HgO6Ta2 [P4_2/mnm], biaxial ε∥ = -1.5%, (001) plane / SevenNet-l3i5 (machine-learned potential) / strain energy Es 4.194 meV atom⁻¹ / mean in-plane stress σ∥ (positive = tensile) -3.400 GPa
CaB2GeO6 [R-3] / MACE-MPA-0 (machine-learned potential) / incompressibility 124 GPa